DFT results

tetragonal ThPt2 in I4/mmm, #139
functional: PET-MAD-S 1.6 (machine-learned potential)
volume per atom: 21.1 Å³ per atom

monoclinic Ag2Zn3Ga2 in C2/m, #12
functional: r²SCAN
volume per atom: 16.1 Å³ per atom